Relaxed structures from a DFT study of these cases:
- a bilayer of MoSiGeN4 (N-Ge-N-Mo-N-Si-N from the bottom) on MoSiGeN4 (N-Si-N-Mo-N-Ge-N from the bottom) in AbBcBbA BcCaCcB stacking; sites lettered from the bottom, anions in capitals
- a bilayer of MoSiGeN4 (N-Ge-N-Mo-N-Si-N from the bottom) on MoSiGeN4 (N-Si-N-Mo-N-Ge-N from the bottom) midway between AbBcBbA BcCaCcB and AbBcBbA CaAbAaC stacking; sites lettered from the bottom, anions in capitals
- a bilayer of MoSiGeN4 (N-Ge-N-Mo-N-Si-N from the bottom) on MoSiGeN4 (N-Si-N-Mo-N-Ge-N from the bottom) in AbBcBbA AbBcBbA stacking; sites lettered from the bottom, anions in capitals
- a bilayer of MoSiGeN4 (N-Ge-N-Mo-N-Si-N from the bottom) on MoSiGeN4 (N-Si-N-Mo-N-Ge-N from the bottom) sliding from AbBcBbA BcCaCcB to AbBcBbA CaAbAaC stacking; sites lettered from the bottom, anions in capitals
- a bilayer of MoSiGeN4 (N-Ge-N-Mo-N-Si-N from the bottom) on MoSiGeN4 (N-Si-N-Mo-N-Ge-N from the bottom) with its upper layer shifted 1/6 of the cell's long diagonal from AbBcBbA AbBcBbA stacking; sites lettered from the bottom, anions in capitals
- a bilayer of MoSiGeN4 (N-Ge-N-Mo-N-Si-N from the bottom) on MoSiGeN4 (N-Si-N-Mo-N-Ge-N from the bottom) with its upper layer shifted 5/12 of the cell's long diagonal from AbBcBbA AbBcBbA stacking; sites lettered from the bottom, anions in capitals

They can include metastable forms, forms that only their symmetry keeps from distorting, and reference structures, such as a clean host or a free molecule. Many lattices were held, and may come from another functional.

A free-standing sheet (2 Ge, 2 Mo, 8 N and 2 Si atoms), relaxed in r2SCAN+rVV10:
14
Lattice="2.548 -1.4711 0 2.548 1.4711 0 0 0 32" pbc="T T F"
N 0 0 7.156
Si 1.699 0 7.631
N 1.699 0 9.369
Mo 3.397 0 10.601
N 1.699 0 11.828
Ge 1.699 0 13.679
N 0 0 14.307
N 0 0 17.693
Ge 1.699 0 18.321
N 1.699 0 20.172
Mo 3.397 0 21.399
N 1.699 0 22.631
Si 1.699 0 24.369
N 0 0 24.844

A free-standing sheet (2 Ge, 2 Mo, 8 N and 2 Si atoms), relaxed in r2SCAN+rVV10 with the layers' lateral shift held:
14
Lattice="2.548 -1.4711 0 2.548 1.4711 0 0 0 32" pbc="T T F"
N 0.014 0 7.288
Si 1.712 0 7.763
N 1.706 0 9.5
Mo 3.403 0 10.732
N 1.701 0 11.96
Ge 1.678 0 13.811
N 5.074 0 14.437
N 0.868 0 17.563
Ge 2.565 0 18.189
N 2.546 0 20.04
Mo 4.242 0 21.268
N 2.542 0 22.5
Si 2.536 0 24.237
N 0.838 0 24.713

A free-standing sheet (2 Ge, 2 Mo, 8 N and 2 Si atoms), relaxed in r2SCAN+rVV10:
14
Lattice="2.548 -1.4711 0 2.548 1.4711 0 0 0 32" pbc="T T F"
N 0 0 7.425
Si 1.699 0 7.901
N 1.699 0 9.638
Mo 3.397 0 10.87
N 1.699 0 12.098
Ge 1.699 0 13.949
N 0 0 14.573
N 1.699 0 17.426
Ge 3.397 0 18.052
N 3.397 0 19.902
Mo 0 0 21.13
N 3.397 0 22.362
Si 3.397 0 24.099
N 1.699 0 24.575

A free-standing sheet (2 Ge, 2 Mo, 8 N and 2 Si atoms), relaxed in r2SCAN+rVV10 with the layers' lateral shift held:
14
Lattice="2.548 -1.4711 0 2.548 1.4711 0 0 0 32" pbc="T T F"
N 5.091 0 7.408
Si 1.693 0 7.883
N 1.696 0 9.62
Mo 3.395 0 10.852
N 1.697 0 12.08
Ge 1.707 0 13.93
N 0.009 0 14.555
N 2.115 0 17.444
Ge 3.815 0 18.07
N 3.823 0 19.92
Mo 0.426 0 21.148
N 3.825 0 22.38
Si 3.827 0 24.117
N 2.128 0 24.593

A free-standing sheet (2 Ge, 2 Mo, 8 N and 2 Si atoms), relaxed in r2SCAN+rVV10 with the layers' lateral shift held:
14
Lattice="2.548 -1.4711 0 2.548 1.4711 0 0 0 32" pbc="T T F"
N 0 0 7.38
Si 1.698 0 7.856
N 1.698 0 9.593
Mo 3.397 0 10.825
N 1.698 0 12.053
Ge 1.7 0 13.903
N 0.001 0 14.529
N 2.549 0 17.471
Ge 4.248 0 18.097
N 4.246 0 19.947
Mo 0.849 0 21.175
N 4.246 0 22.407
Si 4.246 0 24.144
N 2.548 0 24.62

A free-standing sheet (1 Ge, 1 Mo, 4 N and 1 Si atoms), relaxed in r2SCAN+rVV10:
7
Lattice="2.5302 -1.4711 0 2.5302 1.4711 0 0 0 22" pbc="T T F"
N 5.056 0 7.418
Si 1.686 0 7.897
N 1.69 0 9.634
Mo 3.379 0 10.868
N 1.69 0 12.099
Ge 1.686 0 13.95
N 5.055 0 14.584

A free-standing sheet (2 Ge, 2 Mo, 8 N and 2 Si atoms), relaxed in rev-vdW-DF2:
14
Lattice="2.5592 -1.4775 0 2.5592 1.4775 0 0 0 32" pbc="T T F"
N 0 0 7.101
Si 1.706 0 7.582
N 1.706 0 9.33
Mo 3.412 0 10.561
N 1.706 0 11.788
Ge 1.706 0 13.653
N 0 0 14.296
N 0 0 17.704
Ge 1.706 0 18.347
N 1.706 0 20.212
Mo 3.412 0 21.439
N 1.706 0 22.67
Si 1.706 0 24.418
N 0 0 24.899

A free-standing sheet (2 Ge, 2 Mo, 8 N and 2 Si atoms), relaxed in rev-vdW-DF2 with the layers' lateral shift held:
14
Lattice="2.5592 -1.4775 0 2.5592 1.4775 0 0 0 32" pbc="T T F"
N 0.011 0 7.221
Si 1.717 0 7.702
N 1.712 0 9.45
Mo 3.417 0 10.681
N 1.708 0 11.908
Ge 1.689 0 13.772
N 5.101 0 14.415
N 0.87 0 17.585
Ge 2.575 0 18.228
N 2.557 0 20.092
Mo 4.261 0 21.319
N 2.554 0 22.55
Si 2.549 0 24.298
N 0.843 0 24.779

A free-standing sheet (2 Ge, 2 Mo, 8 N and 2 Si atoms), relaxed in rev-vdW-DF2:
14
Lattice="2.5592 -1.4775 0 2.5592 1.4775 0 0 0 32" pbc="T T F"
N 0 0 7.362
Si 1.706 0 7.843
N 1.706 0 9.591
Mo 3.412 0 10.822
N 1.706 0 12.049
Ge 1.706 0 13.913
N 0 0 14.554
N 1.706 0 17.445
Ge 3.412 0 18.087
N 3.412 0 19.951
Mo 0 0 21.178
N 3.412 0 22.409
Si 3.412 0 24.157
N 1.706 0 24.638

A free-standing sheet (2 Ge, 2 Mo, 8 N and 2 Si atoms), relaxed in rev-vdW-DF2 with the layers' lateral shift held:
14
Lattice="2.5592 -1.4775 0 2.5592 1.4775 0 0 0 32" pbc="T T F"
N 5.114 0 7.335
Si 1.702 0 7.817
N 1.703 0 9.565
Mo 3.41 0 10.796
N 1.705 0 12.022
Ge 1.714 0 13.887
N 0.007 0 14.529
N 2.126 0 17.471
Ge 3.833 0 18.113
N 3.839 0 19.978
Mo 0.428 0 21.204
N 3.841 0 22.435
Si 3.843 0 24.183
N 2.137 0 24.665

A free-standing sheet (2 Ge, 2 Mo, 8 N and 2 Si atoms), relaxed in rev-vdW-DF2 with the layers' lateral shift held:
14
Lattice="2.5592 -1.4775 0 2.5592 1.4775 0 0 0 32" pbc="T T F"
N 0 0 7.316
Si 1.706 0 7.798
N 1.706 0 9.546
Mo 3.412 0 10.777
N 1.706 0 12.003
Ge 1.708 0 13.868
N 0.001 0 14.51
N 2.56 0 17.49
Ge 4.267 0 18.132
N 4.265 0 19.997
Mo 0.853 0 21.223
N 4.265 0 22.454
Si 4.265 0 24.202
N 2.559 0 24.684

A free-standing sheet (1 Ge, 1 Mo, 4 N and 1 Si atoms), relaxed in rev-vdW-DF2:
7
Lattice="2.5412 -1.4775 0 2.5412 1.4775 0 0 0 22" pbc="T T F"
N 5.078 0 7.396
Si 1.693 0 7.882
N 1.698 0 9.629
Mo 3.393 0 10.863
N 1.698 0 12.092
Ge 1.693 0 13.956
N 5.077 0 14.605

A free-standing sheet (2 Ge, 2 Mo, 8 N and 2 Si atoms), relaxed in optB86b-vdW:
14
Lattice="2.5577 -1.4767 0 2.5577 1.4767 0 0 0 32" pbc="T T F"
N 0 0 7.108
Si 1.705 0 7.592
N 1.705 0 9.34
Mo 3.41 0 10.571
N 1.705 0 11.798
Ge 1.705 0 13.662
N 0 0 14.307
N 0 0 17.693
Ge 1.705 0 18.338
N 1.705 0 20.202
Mo 3.41 0 21.429
N 1.705 0 22.66
Si 1.705 0 24.408
N 0 0 24.892

A free-standing sheet (2 Ge, 2 Mo, 8 N and 2 Si atoms), relaxed in optB86b-vdW with the layers' lateral shift held:
14
Lattice="2.5577 -1.4767 0 2.5577 1.4767 0 0 0 32" pbc="T T F"
N 0.012 0 7.228
Si 1.717 0 7.713
N 1.712 0 9.461
Mo 3.415 0 10.692
N 1.708 0 11.919
Ge 1.687 0 13.782
N 5.096 0 14.427
N 0.87 0 17.573
Ge 2.574 0 18.218
N 2.556 0 20.081
Mo 4.259 0 21.308
N 2.552 0 22.539
Si 2.546 0 24.287
N 0.841 0 24.772

A free-standing sheet (2 Ge, 2 Mo, 8 N and 2 Si atoms), relaxed in optB86b-vdW:
14
Lattice="2.5577 -1.4767 0 2.5577 1.4767 0 0 0 32" pbc="T T F"
N 0 0 7.367
Si 1.705 0 7.851
N 1.705 0 9.599
Mo 3.41 0 10.83
N 1.705 0 12.057
Ge 1.705 0 13.92
N 0 0 14.564
N 1.705 0 17.436
Ge 3.41 0 18.08
N 3.41 0 19.943
Mo 0 0 21.17
N 3.41 0 22.401
Si 3.41 0 24.149
N 1.705 0 24.633

A free-standing sheet (2 Ge, 2 Mo, 8 N and 2 Si atoms), relaxed in optB86b-vdW with the layers' lateral shift held:
14
Lattice="2.5577 -1.4767 0 2.5577 1.4767 0 0 0 32" pbc="T T F"
N 5.111 0 7.341
Si 1.7 0 7.825
N 1.702 0 9.573
Mo 3.408 0 10.805
N 1.704 0 12.032
Ge 1.713 0 13.895
N 0.008 0 14.539
N 2.125 0 17.461
Ge 3.831 0 18.105
N 3.837 0 19.968
Mo 0.428 0 21.195
N 3.839 0 22.427
Si 3.841 0 24.175
N 2.136 0 24.659

A free-standing sheet (2 Ge, 2 Mo, 8 N and 2 Si atoms), relaxed in optB86b-vdW with the layers' lateral shift held:
14
Lattice="2.5577 -1.4767 0 2.5577 1.4767 0 0 0 32" pbc="T T F"
N 5.115 0 7.321
Si 1.705 0 7.805
N 1.705 0 9.554
Mo 3.41 0 10.785
N 1.705 0 12.012
Ge 1.707 0 13.875
N 0.001 0 14.519
N 2.559 0 17.481
Ge 4.264 0 18.125
N 4.262 0 19.988
Mo 0.852 0 21.215
N 4.262 0 22.446
Si 4.262 0 24.195
N 2.557 0 24.679

A free-standing sheet (1 Ge, 1 Mo, 4 N and 1 Si atoms), relaxed in optB86b-vdW:
7
Lattice="2.5398 -1.4767 0 2.5398 1.4767 0 0 0 22" pbc="T T F"
N 5.075 0 7.394
Si 1.692 0 7.882
N 1.697 0 9.63
Mo 3.392 0 10.864
N 1.697 0 12.094
Ge 1.692 0 13.957
N 5.074 0 14.608

A free-standing sheet (2 Ge, 2 Mo, 8 N and 2 Si atoms), relaxed in LDA:
14
Lattice="2.5351 -1.4637 0 2.5351 1.4637 0 0 0 32" pbc="T T F"
N 0 0 7.121
Si 1.69 0 7.595
N 1.69 0 9.331
Mo 3.38 0 10.547
N 1.69 0 11.759
Ge 1.69 0 13.605
N 0 0 14.231
N 0 0 17.769
Ge 1.69 0 18.395
N 1.69 0 20.241
Mo 3.38 0 21.453
N 1.69 0 22.669
Si 1.69 0 24.405
N 0 0 24.879

A free-standing sheet (2 Ge, 2 Mo, 8 N and 2 Si atoms), relaxed in LDA with the layers' lateral shift held:
14
Lattice="2.5351 -1.4637 0 2.5351 1.4637 0 0 0 32" pbc="T T F"
N 0.008 0 7.284
Si 1.698 0 7.759
N 1.694 0 9.494
Mo 3.383 0 10.71
N 1.692 0 11.922
Ge 1.678 0 13.768
N 5.057 0 14.393
N 0.857 0 17.606
Ge 2.547 0 18.232
N 2.534 0 20.078
Mo 4.222 0 21.29
N 2.531 0 22.506
Si 2.527 0 24.241
N 0.837 0 24.716

A free-standing sheet (2 Ge, 2 Mo, 8 N and 2 Si atoms), relaxed in LDA:
14
Lattice="2.5351 -1.4637 0 2.5351 1.4637 0 0 0 32" pbc="T T F"
N 0 0 7.463
Si 1.69 0 7.938
N 1.69 0 9.673
Mo 3.38 0 10.889
N 1.69 0 12.101
Ge 1.69 0 13.947
N 0 0 14.571
N 1.69 0 17.428
Ge 3.38 0 18.053
N 3.38 0 19.899
Mo 0 0 21.111
N 3.38 0 22.327
Si 3.38 0 24.063
N 1.69 0 24.537

A free-standing sheet (2 Ge, 2 Mo, 8 N and 2 Si atoms), relaxed in LDA with the layers' lateral shift held:
14
Lattice="2.5351 -1.4637 0 2.5351 1.4637 0 0 0 32" pbc="T T F"
N 5.066 0 7.429
Si 1.686 0 7.904
N 1.688 0 9.639
Mo 3.378 0 10.855
N 1.689 0 12.068
Ge 1.697 0 13.913
N 0.007 0 14.538
N 2.107 0 17.462
Ge 3.798 0 18.087
N 3.803 0 19.932
Mo 0.424 0 21.145
N 3.804 0 22.361
Si 3.806 0 24.096
N 2.116 0 24.571

A free-standing sheet (2 Ge, 2 Mo, 8 N and 2 Si atoms), relaxed in LDA with the layers' lateral shift held:
14
Lattice="2.5351 -1.4637 0 2.5351 1.4637 0 0 0 32" pbc="T T F"
N -0.001 0 7.404
Si 1.69 0 7.878
N 1.69 0 9.614
Mo 3.38 0 10.829
N 1.69 0 12.042
Ge 1.692 0 13.888
N 0.001 0 14.513
N 2.536 0 17.487
Ge 4.227 0 18.112
N 4.225 0 19.958
Mo 0.845 0 21.171
N 4.225 0 22.386
Si 4.225 0 24.122
N 2.535 0 24.596

A free-standing sheet (1 Ge, 1 Mo, 4 N and 1 Si atoms), relaxed in LDA:
7
Lattice="2.5174 -1.4637 0 2.5174 1.4637 0 0 0 22" pbc="T T F"
N 5.03 0 7.438
Si 1.677 0 7.917
N 1.682 0 9.652
Mo 3.362 0 10.871
N 1.682 0 12.086
Ge 1.677 0 13.931
N 5.029 0 14.564

A free-standing sheet (2 Ge, 2 Mo, 8 N and 2 Si atoms), relaxed in r2SCAN+rVV10 with the layers' lateral shift held:
14
Lattice="2.548 -1.4711 0 2.548 1.4711 0 0 0 32" pbc="T T F"
N 2.547 1.459 7.342
Si 1.697 -0.012 7.817
N 1.698 -0.007 9.554
Mo 3.396 -0.005 10.786
N 1.698 -0.002 12.014
Ge 1.702 0.019 13.865
N 2.551 -1.451 14.491
N 2.551 0.348 17.509
Ge 4.25 0.349 18.135
N 4.246 0.37 19.986
Mo 0.848 0.373 21.214
N 4.246 0.375 22.446
Si 4.245 0.38 24.183
N 2.547 0.38 24.658
